Simulation summary

At the SCAN level, AgAlTe2 (space group I-42d) (+1.5% biaxial strain in the (001) plane) shows an average electron effective mass of 0.12 m0.
At the MACE-MPA-0 (machine-learned potential) level, CaMgHf2P4 (space group P4/mmm) shows a wavenumber of the lowest-lying optical phonon at the Brillouin zone centre (negative if imaginary) of 45.49 cm-1.
According to r2SCAN+D3(BJ), TiSiP2I2 (space group Pm) has an average volume per atom of 26.4 A^3/atom.
According to DFT-PBEsol, BaSrZr2O6 (space group Amm2) has an average volume per atom of 14.4 A^3/atom.
According to DFT (r2SCAN), ScGe2SbTe5 (space group P3m1) (+0.75% equibiaxial strain in (0001)) has a calculated band gap Eg of 0.36 eV.
At the hybrid DFT (HSE06) level, cubic lead(II) titanate (pressure: 10 GPa) shows a calculated band gap Eg of 2.61 eV.
At the MACE-MPA-0+D3(BJ) (machine-learned potential) level, Ge3Si3N8 (space group C2) (-2% biaxial strain in the (100) plane) shows a strain-induced change in total energy of 7.713 meV per atom and an average in-plane stress (tensile positive) of -5.737 GPa.
At the SCAN level, RuNi2Sn (space group Fm-3m) shows a calculated band gap Eg of 0.00 eV.